Simulation summary

formula, symmetry, case, theory, remark, EA [eV], expt.
indium(III) nitride, -, "thin (110)-oriented layer, about 11 Å thick", MS2, -, 4.8, -
In2SeS, R3m, "sheet, 1 layer", LDA, doubtful, 4.8, -
Li3PS4, I-42m, "(100) surface, 14.0 Å film", LDA, -, 3.8, -
(0001)-oriented beta-silicon nitride surface, P6₃/m, 7.3 Å film, r2SCAN, -, 3.6, Si3N4 (amorphous): electron affinity = 2.1 eV